Simulation summary

BaCu9Ge4 (space group #140), (101)-oriented surface, top layer a half-occupied layer of Ba, then Cu2Ge; r2SCAN; averaged surface energy E_surf 1.22 J/m^2; mean tensile surface stress averaged over in-plane directions 1.0 N/m